Simulation summary

Cs$_4$GaAlBi$_4$(101) (Pnma, #62) / r2SCAN meta-GGA (remark: perhaps lowered by a distortion) / surface energy 0.2 J/m²